compound; case; functional; IAO partial charge of Pt [e]; mean intrinsic atomic orbital charge per 1,2,4-triazole ligand [e]; IAO group charge averaged over the water ligands [e]; IAO charge on the most positive H [e]
[Pt(C2H3N3)2(H2O)2]2+ cation in aqueous media; "square planar, singlet, ligand bound by 2 ring N, protonated at ring N ×2; ligand, in any protonation state: 1,2,4-triazole"; ωB97M-V/SMD//B3LYP-D4 with no outer waters; 0.88; 0.36; 0.20; 0.454